Al6 Ta1 (space group C2/m) by GGA-PBEsol → volume 16.3 Å³/atom